Calculated properties

According to ωB97M-V/SMD//B3LYP-D4, the second transition state in the aqueous cleavage of the Sn-O bond of Sn(OH)F2-OSn(OH)3 (a cluster model of SnO2) by F⁻ (3 further explicit waters, etchant at 1 mol/L, a path on which the metal first binds the new group; at this point: Sn-O breaks) has a Wiberg bond index of the Sn–O bond to the leaving group of 0.03, a partial charge on the central Sn from IAO population analysis of 2.09 e and a q_IAO(leaving O) of -0.90 e.
At the ωB97X-D3(BJ) level, the gas-phase ligand-exchange reaction TiF4 + In(CH3)3 → Ti(CH3)F3 + In(CH3)2F shows a distance between the Ti and F atoms of the reacting bond in the first reactant of 1.74 angstrom, a Mayer's bond order for the reacting titanium-fluorine bond in the first-listed reactant of 0.98, a Ti partial charge in the first reactant (Hirshfeld scheme) of 0.84 e, a second reactant's reacting In–C bond length of 2.15 angstrom, a Mayer bond order of the reacting In-C bond in the second reactant of 1.03 and a net atomic charge of In in the second reactant from Hirshfeld analysis of 0.60 e.
At the PW6B95-D3(BJ)//ωB97X-D3(BJ) level, the product complex of the gas-phase protolysis Ir(Me-amd)(CO)2 + CH3OH → Ir(CH3O)(CO)2 + HMe-amd (singlet; HMe-amd: N,N'-dimethylacetamidine, Me-amd: N,N'-dimethylacetamidinate) (remark: not checked against measurements) shows a relative enthalpy ΔH at 298 K (isolated reactants taken as zero) of -41.0 kJ/mol.
According to HISS, the Na_Al defect in sapphire (alumina) (total magnetic moment 1 μB for q = -1 and 0 μB for q = -2) (remark: such values missed their lab check) has a vertical emission energy for radiative electron capture at charge state -1 of 5.76 eV, a vertical optical ionization energy, electron to the conduction band, initial charge state -2 of 8.94 eV, a vertical emission energy for radiative hole capture at charge state -2 of 0.51 eV and a vertical excitation energy from the VBM to the defect level, initial charge state -1 of 3.68 eV.
According to r2SCAN meta-GGA, W on Hf's site in HfO2 (Pca21) (net spin 1 μB at charge +1 and 2 μB at charge 0) (remark: this method missed its lab check) has an E(+/0) - E_VBM of 2.74 eV and an E_CBM - E(+/0) of 2.20 eV.
According to r2SCAN meta-GGA, an O atom (bonded to 1 In and 3 Zn at 1.97 to 2.24 Å) in amorphous In-Ga-Zn oxide (In:Ga:Zn = 5:1:3) (defect-free, quenched sample 5) (remark: such values missed their lab check; a learned potential made the glass) has a ¹⁷O NMR quadrupolar coupling parameter C_Q of 2.76 MHz and an EFG tensor asymmetry of 0.33.
According to HISS, the (Mg_Si + C_Si) complex in 4H-silicon carbide (P6_3mc) (h and k Si sites, moment 2 μB for q = 0 and 1 μB for q = -1, metastable structure for q = -1) (remark: the spin is unsure; such values missed their lab check) has a reorganization energy in charge state 0, from the optimized geometry of charge state -1 of 0.44 eV, a Huang–Rhys factor for lattice relaxation after the charge-state change -1 → 0, evaluated in charge state 0 of 6.4, a ħω_eff, charge state q = 0, along the 0/-1 configuration coordinate of 63 meV, a reorganization energy in charge state -1, from the optimized geometry of charge state 0 of 0.51 eV, a Huang–Rhys factor for lattice relaxation after the charge-state change 0 → -1, evaluated in charge state -1 of 6.8 and a ħω_eff, charge state q = -1, along the 0/-1 configuration coordinate of 69 meV.
At the PBEsol on rescaled r2SCAN geometries level, the Ti-O pair (Ti on Ru's site and interstitial O) in Ru (P63/mmc) (96-site supercell) (remark: not checked against measurements; only an order of magnitude, with no vibrational entropy) shows a log10 of the equilibrium association constant K = [XY]/([X][Y]) in dilute solution at 100 °C (pair and free-solute concentrations per host atom) of 14.5 and a log10 of the equilibrium association constant K = [XY]/([X][Y]) in dilute solution at 400 °C (pair and free-solute concentrations per host atom) of 8.3.